Sr2TiSnO6 (space group Fm-3m) by DFT-PBEsol -> formation energy -2.76 eV/atom
GaP (space group No. 205) by DFT-PBEsol -> formation energy -0.25 eV/atom; vs measured: GaP (cubic, F-43m): formation enthalpy = -102.5 kJ/mol (298 K)
CoB$_{2}$O$_{4}$F (space group No. 145) by PBE+U -> formation energy -2.30 eV/atom
ordered GeMgSe$_{0.5}$Te$_{1.5}$ (space group No. 123) by DFT-PBE -> formation energy -0.50 eV/atom
SiNiGe (space group No. 194) by DFT-PBE (remark: doubtful: it includes the strain energy of another functional's geometry) -> formation energy 0.36 eV/atom
WZr$_{4}$C$_{5}$ (space group No. 166) by DFT-PBEsol (remark: doubtful: it includes the strain energy of another functional's geometry) -> formation energy -0.77 eV/atom
ordered In$_{0.5}$Ga$_{0.5}$Sb$_{0.5}$As$_{0.5}$ (space group No. 160) by revPBE (remark: doubtful: it includes the strain energy of another functional's geometry) -> formation energy -0.21 eV/atom
PbInPtNa (space group No. 216) by PET-OMat-S (machine-learned potential) -> formation energy -0.21 eV/atom
MoN (space group No. 139) by SevenNet-l3i5 (machine-learned potential) (remark: doubtful: it includes the strain energy of another functional's geometry) -> formation energy -0.13 eV/atom; vs measured: MoN (phase not stated): formation enthalpy = -17 kcal/mol, or -0.369 eV/atom
Cd$_{4}$ZnAuLi$_{2}$ (space group No. 160) by DFT-PBEsol -> formation energy -0.19 eV/atom
ZnSiN2 (space group R3m) by SevenNet-l3i5 (machine-learned potential) -> formation energy -0.52 eV/atom
HfZr2TiS8 (space group Amm2) by DFT-PBE -> formation energy -1.40 eV/atom
SbNbO4 (space group Cmmm) by DFT-PBEsol -> formation energy -1.98 eV/atom
SnCdMg$_{2}$O$_{4}$ (space group No. 99) by MACE-MPA-0 (machine-learned potential) -> formation energy -1.76 eV/atom
W$_{4}$Ti (space group No. 166) by DFT-PBEsol -> formation energy -0.10 eV/atom
Ca3V2O8 (space group C2/m) by PBE+U -> formation energy -2.99 eV/atom; vs measured: Ca3V2O8 (R3c): formation enthalpy = -3782.5 kJ/mol (298 K)
ZnCdAsCl (space group No. 160) by PBE+D3(BJ) -> formation energy -0.28 eV/atom
LiBa2V2Ge (space group Fddd) by DFT-PBE -> formation energy 0.28 eV/atom
Ni$_{4}$CaC (space group No. 191) by DFT-PBE -> formation energy -0.13 eV/atom
ordered Hg$_{0.5}$Zn$_{0.5}$Te (space group No. 156) by PET-OMat-S (machine-learned potential) -> formation energy -0.30 eV/atom
Zn3Ge3P4Cl4 (space group Imm2) by SevenNet-0 (machine-learned potential) (remark: doubtful: it relaxed to a cell whose proportions differ from the given one's by over 8%) -> formation energy -0.38 eV/atom
tavorite-type FeSO$_{4}$F (space group No. 15) by PBE+U -> formation energy -1.99 eV/atom
Mg4GeSiO8 (space group F-43m) by SCAN -> formation energy -2.87 eV/atom
Ru$_{3}$VZr$_{2}$Si$_{3}$ (space group No. 38) by DFT-PBE -> formation energy -0.78 eV/atom
VKAs (space group No. 129) by DFT (LDA) (remark: doubtful: it includes the strain energy of another functional's geometry) -> formation energy -0.38 eV/atom
CoCsB$_{3}$F$_{12}$ (space group No. 8) by PBE+U -> formation energy -3.09 eV/atom
ScLaO$_{3}$ (space group No. 12) by DFT-PBEsol -> formation energy -3.54 eV/atom
Fe3Ni2 (space group Fmmm) by DFT-PBEsol -> formation energy 0.02 eV/atom
SrCaScTcO6 (space group F-43m) by MACE-MPA-0 (machine-learned potential) -> formation energy -2.73 eV/atom
ordered CuGa$_{0.5}$Al$_{0.5}$O$_{2}$ (space group No. 10) by SevenNet-l3i5+D3(BJ) (machine-learned potential) -> formation energy -1.72 eV/atom
Sn$_{2}$LaKO$_{6}$ (space group No. 121) by DFT-r2SCAN -> formation energy -2.38 eV/atom
Zn$_{3}$CTe (space group No. 47) by PET-MAD-S 1.6 (machine-learned potential) -> formation energy 0.25 eV/atom